Sn4InSr (Immm) by r2SCAN → bulk modulus 39 GPa